fluorine-covered silicon (111) surface, reaction H(g) + F* → HF(g) (abstraction by a radical) at a surface Si atom, 1.15 nm² cell / r2SCAN+rVV10 (remark: this method missed its lab check on barriers) / forward reaction barrier from the adsorbed state: 0.88 eV / relative energy of the transition state (zero = separated reactants): 0.83 eV / reverse barrier height with respect to the products in their adsorbed state: 1.36 eV / energetic span δE, max(Ej − Ei) with state j after state i, desorption included: 0.88 eV
(NH2 + H)/AlN(10-10) at a coverage of one NH2 on each surface Al and one H on each surface N, reaction N-H* + N-Al(NH2)2* → (N)2Al(NH2)* + NH3 (condensation; following N-H* + AlMe3 → N-AlMe2* + CH4 and then N-AlMe2* + NH3 → N-AlMe(NH2)* + CH4 and then N-AlMe(NH2)* + NH3 → N-Al(NH2)2* + CH4; the grafted Al is bonded to one N and one NH2 of the surface), 0.93 nm² cell / r2SCAN+rVV10 (remark: not checked against measurements; may be largely strain) / energy barrier: 0.58 eV / back-reaction barrier from the surface-bound products: 0.26 eV
Si(001)-(2×1):H surface, apart from the reacting sites, reaction I* + H* → HI(g) (recombinative desorption) at the two atoms of one dimer (Si-I and Ge-H), 2.36 nm² cell / r2SCAN+rVV10 (remark: this method missed its lab check on barriers; a lower path may exist; no saddle was found) / energy barrier: 2.81 eV
α-cristobalite SiO2(101) with 4.9 single silanols per nm², etch step (*O)3SiF + H2O(g) → (*O)2SiF(OH) + *OH (H2O breaking the Si-O back bond; biaxially strained by +4%), 1.76 nm² cell / HSE06-D3(BJ)//r2SCAN+rVV10 with a CCSD(T) cluster correction (remark: r2SCAN+rVV10 missed its lab check on barriers; a higher saddle may lie on the way; the reference surface relaxed to a lower form) / ΔE‡ relative to the adsorbed reactants: 1.81 eV / transition state energy ETS referenced to the free reactants: 1.13 eV / reverse activation energy: 0.95 eV
amorphous InGaZnO4 with 6.9 OH per nm², reaction O-SiH2Cl* + H2O → O-SiH2(OH)* + HCl (co-reactant's ligand exchange; following O-H* + SiH2Cl2 → O-SiH2Cl* + HCl; the grafted Si is bonded to one O of the surface), 1.16 nm² cell / r2SCAN+rVV10 (remark: this method missed its lab check on barriers; one patch of a glass that a learned potential made; other bonds change too; the saddle covers only part of the step) / forward reaction barrier from the adsorbed state: 1.12 eV / relative energy of the transition state (zero = separated reactants): 0.35 eV / activation energy of the reverse reaction starting from an intermediate: 1.13 eV
β-phase Si3N4 (10-10) surface functionalized with NH2 at 4.5 groups/nm² and NH at 4.5 groups/nm², etch step (*N)2Si(OH)2 + H2O(g) → (*N)Si(OH)3 + *NH (H2O breaking the Si-N back bond, with a neighbouring group of the surface as the proton's relay; once the site has reacted with 1 H2O), 1.32 nm² cell / HSE06-D3(BJ)//r2SCAN+rVV10 with a ωB97M-V cluster correction (remark: r2SCAN+rVV10 missed its lab check on barriers) / ΔE‡ relative to the adsorbed reactants: 2.00 eV / transition state energy ETS referenced to the free reactants: 1.39 eV / reverse activation energy: 1.64 eV
fivefold-coordinated site on ScF3(100), ligand transfer F* + GaCl3 → Cl* + GaFCl2, which hands Cl to a top Sc atom (originally bonded to 5 F), 1.62 nm² cell / rev-vdW-DF2//r2SCAN+rVV10 (remark: r2SCAN+rVV10 missed its lab check on barriers; no saddle was found) / intrinsic barrier from the adsorbed state: 2.12 eV
Ge(111), with one F on each top Ge atom, etch step Br2(g) → Br (on a further Ge) + Br (on a further Ge), with the surface's Ge-Ge and Ge-Ge parted, and Ge-F formed, and Ge-F parted (the first reaction of Br2 near the Ge-Ge back bond of (*Ge)GeF3; once the site has reacted with 2 F2), 1.25 nm² cell / rev-vdW-DF2//r2SCAN+rVV10 (remark: r2SCAN+rVV10 missed its lab check on barriers; an adsorbed atom starts beneath the surface; another bond may react more easily) / intrinsic barrier from the adsorbed state: 0.75 eV / apparent activation barrier relative to the separated reactants: 0.51 eV / reverse activation energy: 1.32 eV / effective activation energy Ea,eff (largest uphill climb from any state to a later one): 0.75 eV
GaAs(110) surface with every top-layer Ga capped by one OH and every top-layer As capped by one H, reaction O-H* + SiH3(NiPr2) → O-SiH3* + HNiPr2 (first ligand exchange), 1.35 nm² cell / r2SCAN+rVV10 (remark: this method missed its lab check on barriers) / forward reaction barrier from the adsorbed state: 0.70 eV / relative energy of the transition state (zero = separated reactants): 0.04 eV / reverse barrier height with respect to the products in their adsorbed state: 1.34 eV / energetic span δE, max(Ej − Ei) with state j after state i, desorption included: 0.70 eV
rutile SnO2(110), hydroxylated with 4.7 terminal OH/nm² and 4.7 bridging OH/nm², reaction OH* + N2H4 → NHNH2* + H2O (surface group's replacement), 1.29 nm² cell / HSE06-D3(BJ)//r2SCAN+rVV10 (remark: not checked against measurements; a spin crossing wasn't calculated; charge probably enters the slab's conduction band, so it's sensitive to the k-mesh and method; its electronic state is in doubt; sensitive to the slab's thickness) / forward reaction barrier from the adsorbed state: 1.34 eV / relative energy of the transition state (zero = separated reactants): 0.65 eV / reverse barrier height with respect to the products in their adsorbed state: 0.91 eV
ZnF2(110), ligand transfer F* + BBr3 → Br* + BFBr2, which hands Br to a top Zn atom (originally bonded to 5 F), 1.65 nm² cell / rev-vdW-DF2//r2SCAN+rVV10 (remark: r2SCAN+rVV10 missed its lab check on barriers; a higher saddle may lie on the way; a lower path may exist) / intrinsic barrier from the adsorbed state: 0.34 eV / apparent activation barrier relative to the separated reactants: -0.95 eV / energy barrier of the back reaction from the adsorbed products: 0.13 eV
bare Co(0001), reaction O2 → O* + O* (dissociative adsorption), 0.84 nm² cell / r2SCAN+rVV10 (remark: this method missed its lab check on barriers; no saddle was found; the barrier from the intact adsorbed state is unknown) / E_act, measured from the start of the reaction coordinate: 0.00 eV
clean InN(11-20), reaction Mg(C5H5)2(g) → MgC5H5* + C5H5* (dissociative adsorption; MgC5H5 goes to the N atom and C5H5 to the In atom) at two top atoms that face each other across a trough (bare In and bare N), 1.40 nm² cell / HSE06-D3(BJ)//r2SCAN+rVV10 (remark: r2SCAN+rVV10 missed its lab check on barriers; a higher saddle may lie on the way; a lower path may exist; the saddle may be that of another motion) / forward reaction barrier from the adsorbed state: 1.43 eV / relative energy of the transition state (zero = separated reactants): -0.90 eV / activation energy of the reverse reaction starting from an intermediate: 0.61 eV
bare Cu2O(111), reaction ZnEt2 → ZnEt* + Et* (dissociative adsorption), 1.24 nm² cell / HSE06-D3(BJ)//r2SCAN+rVV10 (remark: r2SCAN+rVV10 missed its lab check on barriers; the reference surface relaxed to a lower form) / barrier height ΔE‡ referenced to the adsorbed reactant state: 0.36 eV / transition state energy ETS referenced to the non-interacting reactants: -1.67 eV / reverse activation energy: 0.13 eV
pristine ZrN(100) surface, etch step ClF3(g) → Cl (on 1 Zr) + 3 F (each on 1 Zr) (ClF3 breaking its Cl-F bond), 1.36 nm² cell / r2SCAN+rVV10 (remark: not checked against measurements; no saddle was found) / transition-state energy relative to the initial state of the path: 0.00 eV
otherwise unpassivated InP(110) surface, reaction H2(g) + Cl* → H* + HCl(g) (exchange with a surface group; the molecule's H atom bonds to the surface group's Cl atom, and the rest of the molecule stays on the surface) at a surface In atom, a neighbouring P bears H, 1.47 nm² cell / ωB97M-V//r2SCAN+rVV10 (remark: not checked against measurements; the products lie above the transition state; the saddle covers only part of the step) / E_act, measured from the start of the reaction coordinate: 0.58 eV / relative energy of the transition state (zero = separated reactants): 0.43 eV / energetic span δE, max(Ej − Ei) with state j after state i, desorption included: 1.36 eV
bare monoclinic WO3(001), etch step *OH + *OH → *O + H2O(g) (H2O forming from OH and a neighbouring OH; once the site has reacted with 2 HF), 1.08 nm² cell / rev-vdW-DF2//r2SCAN+rVV10 (remark: not checked against measurements; the initial surface may have a lower form) / reaction barrier: 0.82 eV / energy barrier of the back reaction from the adsorbed products: 1.13 eV
adsorbate-free GaP(110), reaction As(CH3)3(g) → As(CH3)2* + CH3* (dissociative adsorption; As(CH3)2 goes to the P atom and CH3 to the Ga atom) at two bonded surface atoms (bare Ga and bare P), 1.25 nm² cell / HSE06-D3(BJ)//r2SCAN+rVV10 (remark: r2SCAN+rVV10 missed its lab check on barriers; a higher saddle may lie on the way) / barrier height ΔE‡ referenced to the adsorbed reactant state: 2.68 eV / transition state energy ETS referenced to the non-interacting reactants: 1.19 eV / reverse activation energy: 2.69 eV
hydroxylated monoclinic ZrO2(001), with 7.5 bridging OH per nm², reaction O-H* + AlCl3 → O-AlCl2* + HCl (first ligand exchange), 1.07 nm² cell / ωB97M-V//r2SCAN+rVV10 (remark: r2SCAN+rVV10 missed its lab check on barriers; a higher saddle may lie on the way; a lower path may exist) / forward reaction barrier from the adsorbed state: 1.09 eV / relative energy of the transition state (zero = separated reactants): -1.83 eV / activation energy of the reverse reaction starting from an intermediate: 1.17 eV / energetic span δE, max(Ej − Ei) with state j after state i, desorption included: 1.09 eV
monoclinic HfO2(001) hydroxylated to 7.6 bridging OH/nm², reaction O-H* + O-SiH2(NEt2)* → (O)2SiH2* + HNEt2 (later ligand exchange; following O-H* + SiH2(NEt2)2 → O-SiH2(NEt2)* + HNEt2; the grafted Si is bonded to one O of the surface), 1.06 nm² cell / HSE06-D3(BJ)//r2SCAN+rVV10 (remark: r2SCAN+rVV10 missed its lab check on barriers) / energy barrier: 0.90 eV / back-reaction barrier from the surface-bound products: 1.61 eV
TiN(111), with a full layer of NH in the places of the next N, reaction N-H* + TiI4 → N-TiI3* + HI (first ligand exchange), 0.93 nm² cell / rev-vdW-DF2//r2SCAN+rVV10 (remark: r2SCAN+rVV10 missed its lab check on barriers; a higher saddle may lie on the way; crowded by its periodic images; no saddle was found) / E_act, measured from the start of the reaction coordinate: 1.07 eV
otherwise unpassivated InSb(110) surface, reaction H* + H* → H2(g) (recombinative desorption) at two bonded surface atoms (In-H and Sb-H), 1.80 nm² cell / rev-vdW-DF2//r2SCAN+rVV10 (remark: r2SCAN+rVV10 missed its lab check on barriers) / energy barrier: 1.02 eV / reverse barrier height with respect to the products in their adsorbed state: 1.51 eV
unterminated diamond(100) (2×1) with symmetric surface dimers, etch step CHF3(g) → CF2 (near the surface, with no covalent bond to it) + F (on 1 C) + H (on 1 C) (CHF3 breaking its C-F bond), 1.01 nm² cell / RPBE//r2SCAN+rVV10 (remark: not checked against measurements; its electronic state is in doubt; other bonds change too; r2SCAN+rVV10's magnetism here may be an artefact) / ΔE‡ relative to the adsorbed reactants: 1.85 eV / transition state energy ETS referenced to the free reactants: 1.99 eV / reverse activation energy: 2.32 eV / largest energy rise from any state to a later one on the reaction profile (overall barrier): 1.99 eV
vitreous Y2O3, reaction Y-O + NH3 → Y-NH2 + H-O of one molecule with one Y-O bond, at one 2.44 Å bond picked as typical, with the attacked Y bonded to 6 O, and the leaving O to 4 Y at angles of 100°, 106° and 142° to the bond / PBE0-D3(BJ) on r2SCAN+rVV10 geometries (remark: barely checked against measurements; a learned potential made the glass; other bonds change too; probably about 0.2 eV too low, to judge by coupled cluster on molecules; the search is unsure in glasses with a metal; includes the molecule's move from another atom, where it may react more easily; the attacked bond doesn't fully break) / reaction barrier measured from the molecule's most stable state beside the bond: 1.24 eV